DFT results

## zinc-blende AlP, point defect La_Al, neutral
DFT-HSE06 results
remark: from a small supercell, whose images affect the defect strongly
diagonal element of the isotropic on-site force-constant matrix of La: 9.9 eV/Å²

## cassiterite (SnO2), point defect La_Sn, charge -1
DFT-r2SCAN results
on-site spring constant k_min of lanthanum in the most compliant direction: 9.4 eV/Å²
intermediate principal on-site spring constant k_mid of lanthanum: 19.8 eV/Å²
maximum principal value of the onsite force-constant tensor Φii of the lanthanum atom: 23.7 eV/Å²